First-principles data

Compound	System	Functional	Remark	Overall ΔE per removed atom [eV]
amorphous HfO2 with 6.7 F per nm²	reaction Hf* + 4 F* + 3 SiI4(g) → Hf vacancy + HfFI3(g) + 3 SiFI3(g) at a top Hf atom (originally bonded to 5 F and 1 O), 1.19 nm² cell	rev-vdW-DF2//r²SCAN+rVV10	r2SCAN+rVV10 missed its lab check on which materials etch; one patch of a glass that a learned potential made; the surface is metastable, as it has a lower form	2.99
fluorinated (010)-oriented beta-phase Ga2O3, fluorine areal density 11.6×10¹⁴ cm⁻²	reaction Ga* + 3 F* + H2(g) → Ga vacancy + GaHF2(g) + HF(g) at a top Ga atom (originally bonded to 3 F and 2 O), in-plane supercell area: 1.37 nm2	HSE06-D3(BJ)//r²SCAN+rVV10	r2SCAN+rVV10 missed its lab check on which materials etch; the surface is metastable, as it has a lower form	4.54
amorphous Al2O3 with 7.2 F per nm²	reaction Al* + 3 F* + 2 CH3OH(g) → Al vacancy + AlF(OCH3)2(g) + 2 HF(g) at a top Al atom (originally bonded to 2 O and 2 F), 1.11 nm² cell	r²SCAN+rVV10	this method missed its lab check on which materials etch; one patch of a glass that a learned potential made; the surface is metastable, as it has a lower form	4.33
ZrF4(-111) in the β phase	reaction Zr* + 4 F* + HCl(g) → Zr vacancy + ZrF3Cl(g) + HF(g) at a top Zr atom (originally bonded to 6 F), in-plane supercell area: 1.80 nm2	RPBE//r²SCAN+rVV10	r2SCAN+rVV10 missed its lab check on which materials etch	0.76